Calculations on a free-standing 3.02 nm thick (0001) film of MoP (space group P-6m2) (19 atomic layers, both faces Mo-terminated, with 5.5 H atoms/nm² adsorbed in an ordered layer on the top face, 300 K, current along [11-20], by projection on atomic spheres) with r²SCAN yield a relative contribution of atomic layer 18 from the top (phosphorus) to the ballistic conductance of 0.4 % and a relative contribution of atomic layer 19 from the top (molybdenum) to the ballistic conductance of 11.0 %.